{"compound": "Cl8 In1 Sn2 Ti1", "space_group": "P-1, no. 2", "method": "r2SCAN+U+rVV10", "sizes of spin moments (with spin-orbit coupling, Ti) [μB]": 0.83, "net spin moment (with spin-orbit coupling) [μB per formula unit]": 1.00}
{"compound": "Al1 Co2 V1", "space_group": "Fm-3m, no. 225", "method": "DFT-r2SCAN", "bulk modulus [GPa]": 206}
{"compound": "Cu1 Sc1 Se3 Sn1", "space_group": "P2_1/m, no. 11", "method": "DFT-r2SCAN", "quadrupole coupling size (Sc) [MHz]": 6.05, "highest NQR line (Sc) [MHz]": 1.28, "field gradient Vzz (Sn) [×10²¹ V/m²]": -3.14, "field gradient's asymmetry (Sn)": 0.88}
{"compound": "PaPuP2", "space_group": "R-3m", "method": "DFT-r2SCAN", "states at the Fermi level per eV per atom of its element (Pa 6d)": 0.38, "states at the Fermi level per eV per atom of its element (Pa 5f)": 1.32, "states at the Fermi level per eV per atom of its element (Pu 6d)": 0.25, "states at the Fermi level per eV per atom of its element (Pu 5f)": 0.66, "states at the Fermi level per eV per atom of its element (P 3p)": 0.039}
{"compound": "As1 Ce1 O1 Se2", "space_group": "P2_1/m, no. 11", "method": "DFT-r2SCAN", "electrons per atom (filled shells, As 4p)": 2.5, "band centre from the Fermi level (filled shells, As 4p) [eV]": -4.26, "electrons per atom (filled shells, O 2p)": 4.7, "band centre from the Fermi level (filled shells, O 2p) [eV]": -4.44, "electrons per atom (filled shells, Se 4p)": 4.3, "band centre from the Fermi level (filled shells, Se 4p) [eV]": -3.20}
{"compound": "Tl2ThU3O12", "space_group": "R-3m", "method": "DFT-r2SCAN", "distance to the next valence band [eV]": 0.00}
{"compound": "Al3 Au3 Ca1", "space_group": "P2_1/m, no. 11", "method": "DFT-r2SCAN", "nearest neighbours (Au–Al) [Å]": 2.54, "nearest neighbours (Ca–Au) [Å]": 3.14}
{"compound": "C3 Cs1 N3 O1", "space_group": "P2_1/c, no. 14", "method": "DFT-HSE06", "theoretical least direct gap [eV]": 3.85, "theoretical band gap with spin-orbit coupling [eV]": 3.76}
{"compound": "Ba1 S3 Zr1", "space_group": "C2/m, no. 12", "method": "r2SCAN+rVV10", "field gradient Vzz (Ba) [×10²¹ V/m²]": 5.16, "field gradient's asymmetry (Ba)": 0.61, "quadrupole coupling size (Ba) [MHz]": 29.4, "highest NQR line (Ba) [MHz]": 15.6}
{"compound": "Cr1 Fe3 P4", "space_group": "Pm, no. 6", "method": "DFT-r2SCAN", "volume [Å³ per atom]": 11.7}
{"compound": "Sr2Ni4SnSb3", "space_group": "P-4m2", "method": "DFT-r2SCAN", "nearest neighbours (Ni–Sb) [Å]": 2.57, "nearest neighbours (Ni–Sn) [Å]": 2.59, "nearest neighbours (Sr–Ni) [Å]": 3.34}
{"compound": "As1 Ca1 Cl3 Sr2", "space_group": "P4/mmm, no. 123", "method": "r2SCAN+rVV10", "energy of formation [eV per atom]": -2.36}